{"compound": "aqueous oxidation of the Ge-Ge bond of GeH(SiH3)2-GeH3 (a cluster model of SiGe) by HO2⁻", "system": "3 extra explicit H2O, [etchant] = 1 M, multistep oxidation pathway", "method": "ωB97M-V/C-PCM//B3LYP-D4", "remark": "this method missed its lab check; the change with temperature is unreliable; ωB97M-V's barriers for Ge and SiGe are far above those from measured etch rates", "decadic logarithm of the Eyring–Polanyi rate per bond in s⁻¹ at 80 °C with etchant at 1 mol dm⁻³": -5.4}
{"compound": "the aqueous cleavage of the Si-N bond of Si(NH2)3-NHSiH3 (a cluster model of silicon nitride) by H3PO4 with H3O⁺", "system": "3 further explicit waters, etchant at 1 mol/L, its parts already together, associative path", "method": "ωB97M-V/C-PCM//B3LYP-D4", "remark": "this method missed its lab check; the change with temperature is unreliable; probably overstates the barrier, as another protonated group would leave first; ωB97M-V's Si-N barriers are far below those from measured etch rates", "decadic logarithm of the Eyring–Polanyi rate per bond in s⁻¹ at 80 °C with the pre-formed etchant complex at 1 mol dm⁻³": 7.9, "decadic logarithm of the Eyring–Polanyi rate per bond in s⁻¹ at 160 °C with the pre-formed etchant complex at 1 mol dm⁻³": 8.8}
{"compound": "Si–N bond cleavage in Si(NH₂)₃-NHSiH₃ (a silicon nitride cluster model) by OH⁻ with N(CH₃)₄⁺ in aqueous solution", "system": "associative mechanism, 3 additional explicit waters, preformed etchant complex at 1 mol/L", "method": "ωB97M-V/C-PCM//B3LYP-D4", "remark": "this method missed its lab check; the change with temperature is unreliable; ωB97M-V's Si-N barriers are far below those from measured etch rates", "decadic logarithm of the Eyring–Polanyi rate per bond in s⁻¹ at 80 °C with the pre-formed etchant complex at 1 mol dm⁻³": -0.8}
{"compound": "oxidative attack of H₂O₂ on the Si–Si bond of SiH₂(OH)–SiH₂OH (a cluster representing silicon) in water", "system": "3 extra explicit H2O, [etchant] = 1 M, multistep oxidation pathway", "method": "PBE0-D3(BJ)/SMD//B3LYP-D4", "remark": "this method missed its lab check; the change with temperature is unreliable", "decadic logarithm of the Eyring–Polanyi rate per bond in s⁻¹ at 80 °C with etchant at 1 mol dm⁻³": 0.1}
{"compound": "Ge–Si oxidation by H₂O₂(aq) in SiGe modeled as the Ge(GeH₃)(SiH₃)(OH)-SiH₃ cluster", "system": "3 extra explicit H2O, [etchant] = 1 M, multistep oxidation pathway", "method": "PBE0-D3(BJ)/SMD//B3LYP-D4", "remark": "this method missed its lab check; the change with temperature is unreliable; ωB97M-V's barriers for Ge and SiGe are far above those from measured etch rates", "decadic logarithm of the Eyring–Polanyi rate per bond in s⁻¹ at 80 °C with etchant at 1 mol dm⁻³": -0.5}
{"compound": "H₃PO₄-assisted hydrolysis of the Si–N bond in the silicon oxynitride cluster model Si(OSiH₃)₂(NH₂)-NHSiH₃ in aqueous solution", "system": "3 added explicit waters, c(etchant) = 1 mol/L, along the associative path", "method": "r²SCAN-D4/SMD//B3LYP-D4", "remark": "this method missed its lab check; the change with temperature is unreliable; probably overstates the barrier, as another protonated group would leave first; ωB97M-V's Si-N barriers are far below those from measured etch rates", "decadic logarithm of the Eyring–Polanyi rate per bond in s⁻¹ at 80 °C with etchant at 1 mol dm⁻³": 7.5, "decadic logarithm of the Eyring–Polanyi rate per bond in s⁻¹ at 160 °C with etchant at 1 mol dm⁻³": 7.6}
{"compound": "the aqueous cleavage of the Ti-N bond of Ti(OH)3-NHTi(OH)3 (a cluster model of the oxidised surface of a nitride of Ti) by HF", "system": "3 further explicit waters, etchant at 1 mol/L, a path on which the metal first binds the new group", "method": "PBE0-D3(BJ)/SMD//B3LYP-D4", "remark": "this method missed its lab check; the change with temperature is unreliable; the metal has fewer neighbors than in many solids, so may react far more easily than its film; the metal may hold too few waters; ωB97M-V's barriers on metals are below measured ones; forms with a further bridge, which can be much lower, were left out", "decadic logarithm of the Eyring–Polanyi rate per bond in s⁻¹ at 80 °C with etchant at 1 mol dm⁻³": 10.6}
{"compound": "Si–Si bond-breaking reaction in H2O solution between the OH⁻ anion and the SiF-Si backbond of the H-saturated Si9 single-dimer cluster representing the Si(100) surface", "system": "3 added explicit waters, c(etchant) = 1 mol/L, along the associative path", "method": "ωB97M-V/C-PCM//B3LYP-D4", "remark": "this method missed its lab check; the change with temperature is unreliable", "decadic logarithm of the Eyring–Polanyi rate per bond in s⁻¹ at 80 °C with etchant at 1 mol dm⁻³": 5.2}
{"compound": "the aqueous oxidation of the Si-Si bond of Si(SiH3)2(OH)-SiH3 (a cluster model of silicon) by H2O2", "system": "2 further explicit waters, etchant at 1 mol/L, multistep oxidation", "method": "ωB97M-V/C-PCM//B3LYP-D4", "remark": "this method missed its lab check; the change with temperature is unreliable", "decadic logarithm of the Eyring–Polanyi rate per bond in s⁻¹ at 80 °C with etchant at 1 mol dm⁻³": -5.5}
{"compound": "the aqueous cleavage of the Si-N bond of Si(OH)3-NH2 (a cluster model of silicon nitride) by HF2⁻", "system": "3 further explicit waters, etchant at 1 mol/L, associative path", "method": "LC-ωPBE-D3(BJ)/SMD//B3LYP-D4", "remark": "this method missed its lab check; the change with temperature is unreliable; ωB97M-V's Si-N barriers are far below those from measured etch rates", "decadic logarithm of the Eyring–Polanyi rate per bond in s⁻¹ at 80 °C with etchant at 1 mol dm⁻³": 6.0}
{"compound": "Si nitride Si-N bond cleavage by HF₂⁻ (SiH(OH)₂-NHSiH₃ cluster, aqueous phase)", "system": "3 added explicit waters, c(etchant) = 1 mol/L, along the associative path", "method": "ωB97M-V/C-PCM//B3LYP-D4", "remark": "this method missed its lab check; the change with temperature is unreliable; ωB97M-V's Si-N barriers are far below those from measured etch rates", "decadic logarithm of the Eyring–Polanyi rate per bond in s⁻¹ at 80 °C with etchant at 1 mol dm⁻³": 2.2}
{"compound": "OH⁻-mediated Ge–Si bond scission in the SiGe model cluster Ge(OH)₃-SiH₃ in water", "system": "3 added explicit waters, c(etchant) = 1 mol/L, along the associative path", "method": "DLPNO-CCSD(T)/CBS//B3LYP-D4 plus ωB97M-V/SMD solvation", "remark": "this method missed its lab check; the change with temperature is unreliable; ωB97M-V's barriers for Ge and SiGe are far above those from measured etch rates", "decadic logarithm of the Eyring–Polanyi rate per bond in s⁻¹ at 80 °C with etchant at 1 mol dm⁻³": -1.6}
{"compound": "aqueous-phase reaction of Si(OH)₂F-OH with HF and H₃O⁺ that breaks the Si–O bond", "system": "associative mechanism, 3 additional explicit waters, preformed etchant complex at 1 mol/L", "method": "DLPNO-CCSD(T)/CBS//B3LYP-D4 plus ωB97M-V/SMD solvation", "remark": "this method missed its lab check; the change with temperature is unreliable", "decadic logarithm of the Eyring–Polanyi rate per bond in s⁻¹ at 80 °C with the pre-formed etchant complex at 1 mol dm⁻³": 3.5}
{"compound": "Si–O bond-breaking reaction of water with Si(OSiH₃)F₂-OSiH₃ (a cluster mimicking SiO₂) promoted by aqueous ethane-1,2-diamine", "system": "3 added explicit waters, c(etchant) = 1 mol/L, along the associative path", "method": "PBE0-D3(BJ)/SMD//B3LYP-D4", "remark": "this method missed its lab check; the change with temperature is unreliable", "decadic logarithm of the Eyring–Polanyi rate per bond in s⁻¹ at 80 °C with etchant at 1 mol dm⁻³": 5.3}
{"compound": "HF₂⁻-mediated Ge–O bond scission in the GeO₂ model cluster Ge(OH)₃-OGeH₃ in water", "system": "3 added explicit waters, c(etchant) = 1 mol/L, along the associative path", "method": "r²SCAN-D4/SMD//B3LYP-D4", "remark": "this method missed its lab check; the change with temperature is unreliable", "decadic logarithm of the Eyring–Polanyi rate per bond in s⁻¹ at 80 °C with etchant at 1 mol dm⁻³": 6.6}
{"compound": "the aqueous cleavage of the Ge-Si bond of Ge(SiH3)(OH)2-SiH3 (a cluster model of SiGe) by F⁻", "system": "1 further explicit water, etchant at 1 mol/L, associative path", "method": "r²SCAN-D4/SMD//B3LYP-D4", "remark": "this method missed its lab check; the change with temperature is unreliable; with so few waters the separated reactants lie too high, so the etchant seems too reactive; ωB97M-V's barriers for Ge and SiGe are far above those from measured etch rates", "decadic logarithm of the Eyring–Polanyi rate per bond in s⁻¹ at 80 °C with etchant at 1 mol dm⁻³": -0.1}
{"compound": "aqueous cleavage of the Si-N bond of SiCl(OH)2-NHSiH3 (a cluster model of nitride with leftover Cl) by H3PO4", "system": "3 added explicit waters, c(etchant) = 1 mol/L, along the associative path", "method": "PBE0-D3(BJ)/SMD//B3LYP-D4", "remark": "this method missed its lab check; the change with temperature is unreliable; ωB97M-V's Si-N barriers are far below those from measured etch rates", "decadic logarithm of the Eyring–Polanyi rate per bond in s⁻¹ at 80 °C with etchant at 1 mol dm⁻³": 5.0, "decadic logarithm of the Eyring–Polanyi rate per bond in s⁻¹ at 160 °C with etchant at 1 mol dm⁻³": 4.4}
{"compound": "cleavage of the In–P bond by H₂SO₄ in water for the In(OH)₂(H₂O)-PH₂ cluster model of InP", "system": "reactants plus 3 explicit H2O, preformed etchant complex conc. 1 M, incoming group attaches to the metal first", "method": "PBE0-D3(BJ)/SMD//B3LYP-D4", "remark": "this method missed its lab check; the change with temperature is unreliable; the metal has fewer neighbors than in many solids, so may react far more easily than its film; the metal may hold too few waters; ωB97M-V's barriers on metals are below measured ones", "decadic logarithm of the Eyring–Polanyi rate per bond in s⁻¹ at 80 °C with the pre-formed etchant complex at 1 mol dm⁻³": 1.4, "decadic logarithm of the Eyring–Polanyi rate per bond in s⁻¹ at 160 °C with the pre-formed etchant complex at 1 mol dm⁻³": 3.8}
{"compound": "the aqueous cleavage of the Ge-Si bond of Ge(SiH3)(OH)2-SiH3 (a cluster model of SiGe) by HF2⁻ with NH4⁺", "system": "3 further explicit waters, etchant at 1 mol/L, its parts already together, associative path", "method": "LC-ωPBE-D3(BJ)/SMD//B3LYP-D4", "remark": "this method missed its lab check; the change with temperature is unreliable; ωB97M-V's barriers for Ge and SiGe are far above those from measured etch rates", "decadic logarithm of the Eyring–Polanyi rate per bond in s⁻¹ at 80 °C with the pre-formed etchant complex at 1 mol dm⁻³": -10.6}
{"compound": "the aqueous cleavage of the Al-O bond of Al(OH)2(H2O)-OAl(OH)2(H2O) (a cluster model of Al2O3) by HO2⁻ (keeping its O-O bond)", "system": "3 further explicit waters, etchant at 1 mol/L, a path on which the metal first binds the new group", "method": "r²SCAN-D4/SMD//B3LYP-D4", "remark": "this method missed its lab check; the change with temperature is unreliable; the metal has fewer neighbors than in many solids, so may react far more easily than its film; the metal may hold too few waters; ωB97M-V's barriers on metals are below measured ones; forms with a further bridge, which can be much lower, were left out", "decadic logarithm of the Eyring–Polanyi rate per bond in s⁻¹ at 80 °C with etchant at 1 mol dm⁻³": 5.8}
{"compound": "cleavage of the Nb–O bond by HCl in water for the NbO(OH)₂-ONbO(OH)₂ cluster model of Nb₂O₅", "system": "reactants plus 3 explicit H2O, preformed etchant complex conc. 1 M, incoming group attaches to the metal first", "method": "r²SCAN-D4/SMD//B3LYP-D4", "remark": "this method missed its lab check; the change with temperature is unreliable; the metal has fewer neighbors than in many solids, so may react far more easily than its film; the metal may hold too few waters; ωB97M-V's barriers on metals are below measured ones; forms with a further bridge, which can be much lower, were left out", "decadic logarithm of the Eyring–Polanyi rate per bond in s⁻¹ at 80 °C with the pre-formed etchant complex at 1 mol dm⁻³": 5.1}
{"compound": "the aqueous cleavage of the Si-O bond of Si(OSiH3)2F-OSiH3 (a cluster model of SiO2) by HF2⁻", "system": "3 further explicit waters, etchant at 1 mol/L, associative path", "method": "LC-ωPBE-D3(BJ)/SMD//B3LYP-D4", "remark": "this method missed its lab check; the change with temperature is unreliable; B3LYP-D4 and ωB97M-V disagree, so the saddle may be misplaced", "decadic logarithm of the Eyring–Polanyi rate per bond in s⁻¹ at 80 °C with etchant at 1 mol dm⁻³": 3.0}
{"compound": "aqueous cleavage of the In-O bond of In(OH)2(H2O)-OZn(OH)(H2O)2 (a cluster model of an oxide of In, Ga, Zn or Sn, such as IGZO or ITO) by H3PO4", "system": "explicit solvation by 3 further H2O, 1 mol dm⁻³ etchant, mechanism in which the metal first coordinates the new ligand", "method": "r²SCAN-D4/SMD//B3LYP-D4", "remark": "this method missed its lab check; the change with temperature is unreliable; the metal has fewer neighbors than in many solids, so may react far more easily than its film; the metal may hold too few waters; ωB97M-V's barriers on metals are below measured ones; forms with a further bridge, which can be much lower, were left out", "decadic logarithm of the Eyring–Polanyi rate per bond in s⁻¹ at 80 °C with etchant at 1 mol dm⁻³": 8.9, "decadic logarithm of the Eyring–Polanyi rate per bond in s⁻¹ at 160 °C with etchant at 1 mol dm⁻³": 9.7}
{"compound": "the aqueous cleavage of the Si-O bond of Si(OH)F2-OSi(OH)3 (a cluster model of SiO2) by HF2⁻ with NH4⁺", "system": "3 further explicit waters, etchant at 1 mol/L, its parts already together, associative path", "method": "r²SCAN-D4/SMD//B3LYP-D4", "remark": "this method missed its lab check; the change with temperature is unreliable", "decadic logarithm of the Eyring–Polanyi rate per bond in s⁻¹ at 80 °C with the pre-formed etchant complex at 1 mol dm⁻³": 7.8}
{"compound": "acid hydrolysis of the Si–N bond in the silicon nitride cluster model Si(OH)₃-NH₂ by H₃O⁺ in aqueous solution", "system": "4 added explicit waters, c(etchant) = 1 mol/L, along the associative path", "method": "PBE0-D3(BJ)/SMD//B3LYP-D4", "remark": "this method missed its lab check; the change with temperature is unreliable; ωB97M-V's Si-N barriers are far below those from measured etch rates", "decadic logarithm of the Eyring–Polanyi rate per bond in s⁻¹ at 80 °C with etchant at 1 mol dm⁻³": 9.0, "decadic logarithm of the Eyring–Polanyi rate per bond in s⁻¹ at 160 °C with etchant at 1 mol dm⁻³": 9.2}
{"compound": "Si nitride Si-N scission by HF (SiF₃-NH₂ cluster, aqueous phase)", "system": "3 added explicit waters, c(etchant) = 1 mol/L, along the associative path", "method": "LC-ωPBE-D3(BJ)/SMD//B3LYP-D4", "remark": "this method missed its lab check; the change with temperature is unreliable; ωB97M-V's Si-N barriers are far below those from measured etch rates", "decadic logarithm of the Eyring–Polanyi rate per bond in s⁻¹ at 80 °C with etchant at 1 mol dm⁻³": 1.5}
{"compound": "Y-O bond breaking by H₂O₂(aq), without O-O scission, in Y₂O₃ modeled as an Y(OH)₂(H₂O)-OY(OH)₂(H₂O) cluster", "system": "explicit solvation by 3 further H2O, 1 mol dm⁻³ etchant, mechanism in which the metal first coordinates the new ligand", "method": "ωB97M-V/C-PCM//B3LYP-D4", "remark": "this method missed its lab check; the change with temperature is unreliable; the metal has fewer neighbors than in many solids, so may react far more easily than its film; the metal may hold too few waters; ωB97M-V's barriers on metals are below measured ones; forms with a further bridge, which can be much lower, were left out", "decadic logarithm of the Eyring–Polanyi rate per bond in s⁻¹ at 80 °C with etchant at 1 mol dm⁻³": 2.8}
{"compound": "aqueous hydrolysis of the germanium model compound Ge(GeH₃)(OH)₂-GeH₃ at the Ge-Ge bond", "system": "associative mechanism, in pure water, 3 extra water molecules treated explicitly", "method": "r²SCAN-D4/SMD//B3LYP-D4", "remark": "this method missed its lab check; the change with temperature is unreliable; ωB97M-V's barriers for Ge and SiGe are far above those from measured etch rates", "log10 of the Eyring rate constant per bond (s⁻¹) in pure water at 80 °C": -6.7, "log10 of the Eyring rate constant per bond (s⁻¹) in pure water at 160 °C": -4.7}
{"compound": "aqueous cleavage of the As-O bond of As(OH)2-OAs(OH)2 (a cluster model of the native oxide of a III-V compound of As) by HF2⁻", "system": "microsolvated by 3 additional H2O, c(etchant) = 1 mol/L, direct path without an adduct", "method": "ωB97M-V/C-PCM//B3LYP-D4", "remark": "this method missed its lab check; the change with temperature is unreliable", "decadic logarithm of the Eyring–Polanyi rate per bond in s⁻¹ at 80 °C with etchant at 1 mol dm⁻³": 4.1}
{"compound": "cleavage of the Sc–O bond by H₃PO₄ in water for the Sc(OH)₂(H₂O)-OSc(OH)₂(H₂O) cluster model of Sc₂O₃", "system": "explicit solvation by 3 further H2O, 1 mol dm⁻³ etchant, mechanism in which the metal first coordinates the new ligand", "method": "LC-ωPBE-D3(BJ)/SMD//B3LYP-D4", "remark": "this method missed its lab check; the change with temperature is unreliable; the metal has fewer neighbors than in many solids, so may react far more easily than its film; the metal may hold too few waters; ωB97M-V's barriers on metals are below measured ones; forms with a further bridge, which can be much lower, were left out", "decadic logarithm of the Eyring–Polanyi rate per bond in s⁻¹ at 80 °C with etchant at 1 mol dm⁻³": 4.8, "decadic logarithm of the Eyring–Polanyi rate per bond in s⁻¹ at 160 °C with etchant at 1 mol dm⁻³": 6.1}
{"compound": "cleavage of the Si–O bond by HCl in water for the Si(OH)₃-OSi(OH)₃ cluster model of SiO₂", "system": "associative mechanism, 3 additional explicit waters, preformed etchant complex at 1 mol/L", "method": "LC-ωPBE-D3(BJ)/SMD//B3LYP-D4", "remark": "this method missed its lab check; the change with temperature is unreliable", "decadic logarithm of the Eyring–Polanyi rate per bond in s⁻¹ at 80 °C with the pre-formed etchant complex at 1 mol dm⁻³": -0.7}
{"compound": "aqueous scission of the silicon–oxygen bond in Si(OSiH₃)₂(OH)-OH (a molecular model for SiO₂) by HF in the presence of H₃O⁺", "system": "associative mechanism, 3 additional explicit waters, preformed etchant complex at 1 mol/L", "method": "PBE0-D3(BJ)/SMD//B3LYP-D4", "remark": "this method missed its lab check; the change with temperature is unreliable", "decadic logarithm of the Eyring–Polanyi rate per bond in s⁻¹ at 80 °C with the pre-formed etchant complex at 1 mol dm⁻³": 0.3}